DFT results

Q: What does PBE+D4 give for rock salt LaP (remark: doubtful)?
A: The density of states within about 0.2 eV of the Fermi level is 0.111 states/eV per atom.

Q: What does PBEsol give for cubic PbCdAg2 (Fm-3m) (at the lattice parameters of Li2CdPb)?
A: The density of states within about 0.2 eV of the Fermi level is 0.306 states/eV per atom, the mean Fermi velocity is 11.45 10⁵ m/s, the elastic constant C11 is 108.1 GPa, the elastic constant C12 is 114.4 GPa and the elastic constant C44 is 20.81 GPa.

Task: estimate the PBE+D3 result for T′-CuLa2O4 ([100] axis strained by +1.5%, remaining dimensions unchanged) (remark: doubtful).
Answer: density of states within about 0.2 eV of the Fermi level 0.141 states/eV per atom

Task: estimate the revPBE result for orthorhombic Ti2ZrHfN4 (Cmmm) (biaxially strained by +4.5% in the (001) plane).
Answer: density of states within about 0.2 eV of the Fermi level 0.471 states/eV per atom

Task: estimate the WC result for monoclinic Mo2W (C2/m).
Answer: density of states within about 0.2 eV of the Fermi level 0.543 states/eV per atom

Q: What does revPBE give for hexagonal PbZnTi4C2 (P-6m2)?
A: The density of states within about 0.2 eV of the Fermi level is 0.480 states/eV per atom.

Q: What does PBE give for orthorhombic TaZrGe2 (Pmm2)?
A: The density of states within about 0.2 eV of the Fermi level is 0.466 states/eV per atom and the mean Fermi velocity is 5.700 10⁵ m/s.

Q: What does PBEsol give for orthorhombic Cd2Ni3Co3N2 (Pmmm) (uniaxial [100] strain of +3%)?
A: The density of states within about 0.2 eV of the Fermi level is 0.852 states/eV per atom, the spin polarisation near the Fermi level is -42.79 %, the largest spin moment on one atom is 0.990 μB, the energy relative to the unstrained cell is 8.190 meV/atom and the uniaxial stress, positive in tension is 7.704 GPa.

Task: estimate the PBE result for A15 AlNb3 (Pm-3n).
Answer: density of states within about 0.2 eV of the Fermi level 1.590 states/eV per atom

Task: estimate the PBEsol result for monoclinic MoW2Nb (Pm) (uniaxial [100] strain of +1.5%).
Answer: density of states within about 0.2 eV of the Fermi level 0.421 states/eV per atom and mean Fermi velocity 7.489 10⁵ m/s

Task: estimate the r2SCAN result for HfMnGe (P-62m) (+1.5% uniaxial strain along [0001], other dimensions held).
Answer: density of states within about 0.2 eV of the Fermi level 0.333 states/eV per atom, spin polarisation near the Fermi level 43.69 % and largest spin moment on one atom 3.134 μB

Task: estimate the LDA result for a freestanding sheet of TaTeSe.
Answer: density of states within about 0.2 eV of the Fermi level 0.910 states/eV per atom

Task: estimate the r2SCAN result for hexagonal NbSSe (P-6m2).
Answer: density of states within about 0.2 eV of the Fermi level 0.866 states/eV per atom

Task: estimate the PBEsol result for orthorhombic Cu2Rh2LaSm (Imm2).
Answer: density of states within about 0.2 eV of the Fermi level 1.925 states/eV per atom, spin polarisation near the Fermi level 72.67 % and largest spin moment on one atom 5.406 μB

Q: What does r2SCAN give for cubic Co4WNb (F-43m)?
A: The density of states within about 0.2 eV of the Fermi level is 0.907 states/eV per atom, the spin polarisation near the Fermi level is 5.07 % and the largest spin moment on one atom is 1.713 μB.

Q: What does r2SCAN give for a sheet of TiSe2 (+1.2% biaxial strain in its plane)?
A: The density of states within about 0.2 eV of the Fermi level is 0.138 states/eV per atom, the energy relative to the unstrained cell is 2.064 meV/atom and the mean in-plane stress, positive in tension is 1.012 N/m.